Simulation summary

Within HSE06 on r2SCAN+rVV10 geometries, layered hexagonal (held flat) GaN with Ca on 16.7% of the cation sites and Ti on 16.7% of the cation sites (clamped to the wurtzite phase's (0001) plane at +2% biaxial strain, one quasi-random Ga32Ca8Ti8N48 cell) (remark: not checked against measurements) is found to have a highest occupied level with respect to that of the wurtzite film, using the anions for alignment of 0.25 eV and a conduction band minimum relative to that of the wurtzite film, aligned at the anions of -0.32 eV.

Within HSE06 on r2SCAN+rVV10 geometries, Al0.75Sc0.25N in the layered hexagonal phase constrained flat, with anion-site O at 6.25% and compensating cation vacancies at 2.08% of cation sites (lattice-matched in plane to wurtzite (0001), biaxially strained by +3%, one SQS supercell (Al35Sc12N45O3)) (remark: not checked against measurements) is found to have a highest occupied level with respect to that of the wurtzite film, using the anions for alignment of 0.89 eV and a conduction band minimum relative to that of the wurtzite film, aligned at the anions of -0.24 eV.

Within HSE06 on r2SCAN+rVV10 geometries, Hf-doped layered hexagonal AlN with charge-compensating cation vacancies (Hf on 6.25%, vacancies on 2.08% of cation sites), layers held flat (lattice-matched in plane to wurtzite (0001), biaxially strained by -1%, one SQS supercell (Al44Hf3N48)) (remark: not checked against measurements) is found to have a highest occupied level with respect to that of the wurtzite film, using the anions for alignment of 0.05 eV and a conduction band minimum relative to that of the wurtzite film, aligned at the anions of 0.00 eV.

Ca-Zr co-doped h-BN-like AlN (16.7% Ca, 16.7% Zr of cation sites), constrained to be planar (lattice-matched in plane to wurtzite (0001), biaxially strained by +1%, one SQS supercell (Al32Ca8Zr8N48)) was studied in HSE06 on r2SCAN+rVV10 geometries (remark: not checked against measurements), where its highest occupied level with respect to that of the wurtzite film, using the anions for alignment equals 0.42 eV and its conduction band minimum relative to that of the wurtzite film, aligned at the anions equals -0.57 eV.